Formula & Case & Method & Remark & Initial-state Zn 1s binding energy relative to the average for zinc in the defect-free film [eV] & Defect-induced initial-state shift in the Zn 1s binding energy of the same atom [eV] \\
\hline
a-InGaZnO$_{4}$ at a low density of 4.75 g/cm³ & Zn atom (bonded to 3 O; 3.86 Å from the defect) at an O vacancy (charge 0; the missing O was bonded to 1 In, 1 Ga and 1 Zn; nearest metals In at 1.5 Å, Zn at 1.7 Å, Ga at 2.7 Å, Zn at 2.9 Å and Zn at 3.5 Å) & r²SCAN & not checked against measurements; a learned potential made the glass; includes a lasting rearrangement of the glass; with the core hole its sign may differ & -0.11 & -0.34 \\